PBE gives a two-dimensional (2D) nanosheet of CdF2 (cadmium(II) fluoride) (uniaxial Δa/a_0 = +3.2% at fixed transverse dimensions, with a the shortest lattice vector) (remark: doubtful) a hole effective mass (harmonic mean over directions) of 2.182 m0.

LDA gives MgZn2O3 (P3m1) (+0.75% biaxial strain in the (10-10) plane) a hole effective mass (harmonic mean over directions) of 0.777 m0.

PBE predicts that rhombohedral Ge2SiN4 (R3m) ((0001) biaxial strain, ε = +1.5%) has a hole effective mass (harmonic mean over directions) of 0.707 m0 and a direction-averaged in-plane stress σ_ip (positive for tension) of 8.736 GPa.

LDA predicts that trigonal Mo2Se3Te (P3m1) ((0001) biaxial strain, ε = +1.6%) has a hole effective mass (harmonic mean over directions) of 0.981 m0, an E_strained − E_unstrained of 6.826 meV/atom and a direction-averaged in-plane stress σ_ip (positive for tension) of 3.381 GPa.

PBE predicts that tetragonal NaLaSn2O6 (I-42m) (remark: doubtful) has a hole effective mass (harmonic mean over directions) of 1.571 m0.

r²SCAN+rVV10 predicts that Na2Nb4O11 (C2/m) (remark: doubtful) has a hole effective mass (harmonic mean over directions) of 3.134 m0.

PBEsol predicts that monoclinic AsB3O6 (C2) (+2% uniaxial strain parallel to [001]) has a hole effective mass (harmonic mean over directions) of 2.476 m0, an E_strained − E_unstrained of 1.802 meV/atom and a uniaxial stress σ (positive in tension) of 3.053 GPa.

LDA predicts that rhombohedral Cd2Zn3S3Se2 (R3m) ((0001) biaxial strain, ε = +0.8%) has a hole effective mass (harmonic mean over directions) of 0.287 m0, an E_strained − E_unstrained of 0.964 meV/atom and a direction-averaged in-plane stress σ_ip (positive for tension) of 0.990 GPa.